Simulation summary

When orthorhombic ordered Si0.25Ge0.75O2 (Immm, #71) (under an applied pressure of 6 GPa) is calculated with DFT (PBEsol), the directional harmonic mean hole mass ⟨1/m_h*⟩⁻¹ is 1.225 m_e.